Q: What does DFT-r2SCAN give for a neutral boron-site vacancy (V_B) in cubic BN (B-rich)?
A: The E_form is 7.94 eV.

Task: estimate the r²SCAN+U result for a neutral calcium-site vacancy (V_Ca) in CaFeO3 (space group Pnma) (Ca-rich).
Answer: E_form 9.30 eV

Q: What does DFT-r2SCAN give for a neutral calcium-site vacancy (V_Ca) in Ca4In2O (space group I41/amd) (8e site (0, 0.25, 0.13), under Ca-rich conditions)?
A: The E_form is 0.62 eV.

Q: What does DFT-r2SCAN give for a neutral silicon-site vacancy (V_Si) in Ir3Si (space group I4/mcm) (Si-rich)?
A: The E_form is 4.05 eV.

Q: What does DFT-r2SCAN give for a neutral nitrogen-site vacancy (V_N) in ε-Ti2N (space group P42/mnm) (N-rich)?
A: The E_form is 4.60 eV.

Q: What does r²SCAN+rVV10 give for a neutral tellurium-site vacancy (V_Te) in Cu2In2Te3S (space group C2) (Wyckoff position 2a at (0, 0.76, 0), Te-rich limit)?
A: The E_form is 2.01 eV.

Q: What does DFT-r2SCAN give for a neutral iridium-site vacancy (V_Ir) in RuIrO4 (space group Cmmm) (Ir-rich)?
A: The E_form is 4.01 eV.

Task: estimate the DFT-r2SCAN result for a neutral molybdenum-site vacancy (V_Mo) in Mo2S3 (space group P21/m) (2e site (0.31, 0.25, 0.51), under Mo-rich conditions).
Answer: E_form 1.37 eV

Q: What does DFT-r2SCAN give for a neutral oxygen-site vacancy (V_O) in orthorhombic perovskite CaIrO3 (O-rich chemical potential, lattice site 4c, frac. coords. [0.46, 0.25, 0.61])?
A: The E_form is 3.67 eV.

Q: What does DFT-r2SCAN give for a neutral boron-site vacancy (V_B) in CaMoB3 (space group P21/m) (2e site (0.57, 0.25, 0.03), under B-rich conditions)?
A: The E_form is 2.89 eV.

Task: estimate the r²SCAN+rVV10 result for a neutral tellurium-site vacancy (V_Te) in Ag2BeSiTe4 (space group I-4) (Te-rich).
Answer: E_form 2.13 eV

Q: What does DFT-r2SCAN give for a neutral carbon-site vacancy (V_C) in Ta2Cr2C3 (space group C2/m) (4i, frac. coords. 0.24 0 0.75, μ_C at the C-rich limit)?
A: The E_form is 1.71 eV.